Computed values

When La2AgCuSi2 [P-6m2, hexagonal] is calculated with PBEsol, the average DOS within approximately ±0.2 eV of the Fermi level is 0.502 states/eV per atom, the Voigt–Reuss–Hill shear modulus is 44.20 GPa, the Hill Young's modulus E_H is 113.3 GPa, the elastic stiffness constant C11 is 165.6 GPa, the elastic stiffness constant C12 is 56.53 GPa and the elastic stiffness constant C13 is 64.59 GPa.

We ran PBEsol on Sr2MnO4 [I4/mmm] (remark: not the ground state) and found that its average DOS within approximately ±0.2 eV of the Fermi level is 0.187 states/eV per atom, its DOS spin polarization near E_F is 99.87 % and its highest spin moment of any atom is 2.432 Bohr magnetons. In the lab, it shows an ordered moment of 2.42 μB (K2NiF4 type, for Mn, along c, neutron diffraction).